Calculated properties

BLYP gives Fe3NiN (Pm-3m) (-0.75% uniaxial strain along [110]) a density of states at the Fermi energy of 0.921 states/eV per atom, a spin polarisation of the electronic states near the Fermi level of -55.54 % and a maximum local spin moment of 2.297 Bohr magnetons.
r²SCAN predicts that HfMoN (Pmn2_1) has a density of states at the Fermi energy of 0.513 states/eV per atom.
GGA-PBE predicts that Mo2IrCu (Pmm2) has a density of states at the Fermi energy of 0.695 states/eV per atom and a mean Fermi speed of 3.978 10⁵ m/s.
GGA-PBE predicts that LiAg3 (P63/mmc) (+3% biaxial strain in the (0001) plane) has a density of states at the Fermi energy of 0.293 states/eV per atom, an elastic strain energy of 11.94 meV per atom and a mean in-plane stress σ∥ (positive = tensile) of 3.429 GPa.